Computed values

LAK on r2SCAN geometries predicts that an O atom (bonded to 1 In, 1 Ga and 1 Zn; 3.63 Å from the defect) at interstitial H (charge -1; as a hydroxyl; nearest metals Ga at 2.5 Å, Zn at 2.5 Å, In at 2.6 Å, In at 2.6 Å and Zn at 3.3 Å) in amorphous InGaZnO4 (cooled at 3 K/ps) (remark: such values missed their lab check; a learned potential made the glass; it may ionize in a larger cell; metals trap two of the electrons, and in HSE06 such forms are almost never as stable as charge +1) has a C_Q(¹⁷O) of 4.65 MHz.